crystal	symmetry	system	theory	result
Ba3Pd7In2	C2/m	(100) surface, 4.7 Å film	DFT-r2SCAN	E_vac − E_F 2.91 eV
Ni₂CuAl₄	Amm2	(010)-oriented surface, 6.9 Å film	DFT-r2SCAN	E_vac − E_F 4.15 eV
TaWMo₄	Cmmm	-	PET-OMat-S (machine-learned potential)	wavenumber of the lowest-lying optical phonon at the Brillouin zone centre (negative if imaginary) 138.8 cm⁻¹
Ag4Cu4Ti2SeS7	Cm	middle pair	DFT-HSE06	theoretical widest band gap in the vicinity of the Fermi level 2.457 eV; theoretical energy gap between occupied and unoccupied states 2.457 eV; defect–defect interaction energy (negative if attractive) -0.019 eV